Calculated properties

RbHgBr3(001) surface in C2/m, 10.2 Å thick film by DFT-HSE06 → EA 3.45 eV
BaAg2HfSe4 in I222, (001) surface, 4.2 Å film by DFT-HSE06 → EA 2.96 eV
RbGaPH(11-20) surface in P3m1, 7.9 Å thick film by DFT-r2SCAN → EA 1.85 eV
LaAlWO6(11-20) surface in P312, 10.1 Å thick film by r2SCAN+D3(BJ) → EA 4.05 eV